First-principles data

With HSE06, we obtain for orthorhombic Al$_2$BP$_3$ (space group Imm2, no. 44) a formation energy from the elements of -0.48 eV atom⁻¹.